With GGA-PBEsol, we obtain for Ba2HfS4 (space group Pbam) a hole conductivity effective mass (directional harmonic mean) of 0.564 m_e, a Voigt–Reuss–Hill shear modulus of 27.04 GPa, a Hill-averaged Young's modulus of 69.02 GPa, a Poisson's ratio from the Hill-averaged bulk and shear moduli of 0.276 and a v_L (polycrystal) of 4.097 km/s.
With r2SCAN meta-GGA, we obtain for the gold niobium nitride AuNbN2 (space group R-3m, no. 166) a hole conductivity effective mass (directional harmonic mean) of 0.117 m_e.
Calculations on C2 Hf1 Si1 (space group P6_3mc, no. 186) with GLLB-SC (remark: doubtful) yield a hole conductivity effective mass (directional harmonic mean) of 1.318 m_e.
With GGA-PBEsol, we obtain for Br4 Cl1 Ge2 I1 K2 (space group Pm, no. 6) (remark: doubtful) a hole conductivity effective mass (directional harmonic mean) of 1.453 m_e.
Calculations on Cd4HgZnTe6 (space group P3m1) with SG4 yield a hole conductivity effective mass (directional harmonic mean) of 0.110 m_e, a Voigt–Reuss–Hill shear modulus of 13.82 GPa, a Hill-averaged Young's modulus of 37.36 GPa, a single-crystal elastic constant C11 of 60.42 GPa and a single-crystal elastic constant C12 of 34.13 GPa.
With GGA-PBEsol, we obtain for an atomically thin sheet of ordered HfS1.5Se0.5 a hole conductivity effective mass (directional harmonic mean) of 0.205 m_e.
Calculations on C8H6O4S2W (space group P-1) (at 3 GPa) with r2SCAN+D3(BJ) (remark: doubtful: the cell isn't fully relaxed) yield a hole conductivity effective mass (directional harmonic mean) of 3.715 m_e.
With rev-vdW-DF2, we obtain for O6 Si2 Sn1 (space group C222, no. 21) ((001)-plane biaxial strain: +2.4%) (remark: doubtful) a hole conductivity effective mass (directional harmonic mean) of 2.985 m_e.
With GGA-PBEsol, we obtain for ordered Cd0.8Zn0.2S (space group R3m, no. 160) ((0001)-plane biaxial strain: +0.8%) a hole conductivity effective mass (directional harmonic mean) of 0.304 m_e, an elastic strain energy of 0.737 meV per atom and an average in-plane stress (tensile positive) of 0.809 GPa.
With HISS, we obtain for C4H4N8 (space group P21/c) (at 4 GPa) (remark: doubtful) a hole conductivity effective mass (directional harmonic mean) of 2.291 m_e.
With r2SCAN meta-GGA, we obtain for the titanium iron oxide Ti3FeO6 (space group Cmc2_1, no. 36) (remark: doubtful: the gap is so narrow that the bands may be inverted) a hole conductivity effective mass (directional harmonic mean) of 4.575 m_e.
Calculations on C4 S6 (space group P2_1/c, no. 14) (at 3 GPa) with r2SCAN+D3(BJ) yield a hole conductivity effective mass (directional harmonic mean) of 0.924 m_e.
With rev-vdW-DF2, we obtain for ruthenium tetraoxide (RuO4) (space group C2/c, no. 15) (at 2 GPa) (remark: doubtful) a hole conductivity effective mass (directional harmonic mean) of 2.108 m_e.
With GGA-PBEsol, we obtain for the lead zinc selenide PbZnSe2 (space group I-42d, no. 122) (remark: doubtful: it relaxed to a cell whose proportions differ from the given one's by over 8%) a hole conductivity effective mass (directional harmonic mean) of 1.111 m_e.
Calculations on rh-diindium trioxide (under +2.25% shear between [0001] and [1-100]) with HSE06 hybrid DFT (remark: doubtful: two programs disagree under PBEsol) yield a hole conductivity effective mass (directional harmonic mean) of 1.485 m_e.
With r2SCAN meta-GGA, we obtain for the indium aluminum oxide InAlO3 (space group R3c, no. 161) a hole conductivity effective mass (directional harmonic mean) of 2.753 m_e.
With vdW-DF2, we obtain for ordered Si0.375Ge0.625O2 (space group P1, no. 1) (at 1.5 GPa) a hole conductivity effective mass (directional harmonic mean) of 3.847 m_e.
Calculations on scheelite-type calcium selenate with GGA-PBEsol yield a hole conductivity effective mass (directional harmonic mean) of 5.857 m_e.
Calculations on B1 Cl5 Ge1 H3 N1 Si1 (space group P2_1/m, no. 11) with r2SCAN+rVV10 yield a hole conductivity effective mass (directional harmonic mean) of 2.506 m_e.
With vdW-DF2, we obtain for Al4 In1 P2 Sb3 (space group Imm2, no. 44) (uniaxially strained by +1.5% along [001]) (remark: doubtful: the gap is so narrow that the bands may be inverted) a hole conductivity effective mass (directional harmonic mean) of 0.107 m_e.
With HSE06+D3, we obtain for tetrabromogermane (GeBr4) (space group I-42m, no. 121) (at 4.5 GPa) (remark: doubtful) a hole conductivity effective mass (directional harmonic mean) of 0.752 m_e.
With MS1, we obtain for hcp argon (at 4 GPa) a hole conductivity effective mass (directional harmonic mean) of 1.961 m_e.
With HSE06 hybrid DFT, we obtain for Be1 Mn2 Se2 Te1 (space group P3m1, no. 156) (remark: not the ground state) a hole conductivity effective mass (directional harmonic mean) of 0.328 m_e and a max. atomic spin moment m_s of 4.539 Bohr magnetons.
Calculations on the rubidium silver hafnium selenide Rb2Ag2HfSe4 (space group C222, no. 21) with revTPSS yield a hole conductivity effective mass (directional harmonic mean) of 0.749 m_e.